PBE predicts that C3Hf4N [R-3m, rhombohedral] has an electronic density of states near the Fermi level (within about 0.4 eV) of 0.146 states/eV per atom. r2SCAN gives Ir on the Pt site in pyrite-type platinum diantimonide (on 1 of 8 sublattice sites) an electronic density of states near the Fermi level (within about 0.4 eV) of 0.199 states/eV per atom. PBEsol predicts that Pb substituting for Sb in BaPtSb [P-6m2] (1 in 8) (remark: doubtful) has an electronic density of states near the Fermi level (within about 0.4 eV) of 0.602 states/eV per atom. PBEsol predicts that Ru on the Fe site in B2Co2FeNi [Cm, monoclinic] (on 1 of 6 sublattice sites) has an electronic density of states near the Fermi level (within about 0.4 eV) of 1.021 states/eV per atom, a spin polarisation of the electronic states near the Fermi level of -40.26 %, a total spin moment per cell of 20.25 Bohr magnetons and a maximum atom-resolved spin moment of 1.920 Bohr magnetons. PBE predicts that neutral H in an interstitial position in Si2TaTi [R-3m, rhombohedral] (28-atom simulation cell) has an electronic density of states near the Fermi level (within about 0.4 eV) of 0.566 states/eV per atom. PBEsol predicts that the neutral Pt vacancy in L10 iron platinum [P4/mmm, tetragonal] (32-atom simulation cell) has an electronic density of states near the Fermi level (within about 0.4 eV) of 0.825 states/eV per atom, a spin polarisation of the electronic states near the Fermi level of -38.25 %, a total spin moment per cell of 51.89 Bohr magnetons and a maximum atom-resolved spin moment of 2.906 Bohr magnetons. PBEsol gives neutral H in an interstitial position in B6Mg2Mn [C2/m, monoclinic] (27-atom simulation cell) an electronic density of states near the Fermi level (within about 0.4 eV) of 0.318 states/eV per atom, a spin polarisation of the electronic states near the Fermi level of 1.72 % and a maximum atom-resolved spin moment of 2.179 Bohr magnetons. vdW-DF-cx predicts that Bi on the Ti site (site 1 of 2) in O8Ti3V [Cmmm, orthorhombic] (on 1 of 6 sublattice sites) (remark: doubtful) has an electronic density of states near the Fermi level (within about 0.4 eV) of 0.167 states/eV per atom and a spin polarisation of the electronic states near the Fermi level of 47.91 %. r2SCAN gives rhombohedral nickel(II) sulfide an electronic density of states near the Fermi level (within about 0.4 eV) of 0.491 states/eV per atom. PBE+D3 gives SiSn3 [P-4m2, tetragonal] an electronic density of states near the Fermi level (within about 0.4 eV) of 0.063 states/eV per atom. r2SCAN predicts that AsRe2S7Sn2 [Cm, monoclinic] (large pair separation) has an electronic density of states near the Fermi level (within about 0.4 eV) of 0.244 states/eV per atom. optB88-vdW gives the neutral W vacancy in CuW [P4/mmm, tetragonal] (32-atom simulation cell, -3% equibiaxial strain parallel to (001)) an electronic density of states near the Fermi level (within about 0.4 eV) of 0.659 states/eV per atom. PBE predicts that Ti on the vanadium site in C40 vanadium disilicide (11.1% Ti doping) has an electronic density of states near the Fermi level (within about 0.4 eV) of 0.446 states/eV per atom. PBE gives Ta3Nb2C5 [I4/mmm] (remark: doubtful) an electronic density of states near the Fermi level (within about 0.4 eV) of 0.338 states/eV per atom. PBEsol predicts that the neutral Ti vacancy (site 1 of 2) in N5Ti3Zr2 [R-3m, rhombohedral] (40-atom simulation cell) has an electronic density of states near the Fermi level (within about 0.4 eV) of 0.347 states/eV per atom. LDA gives GeMoSi3Ta [P4mm, tetragonal] an electronic density of states near the Fermi level (within about 0.4 eV) of 0.252 states/eV per atom.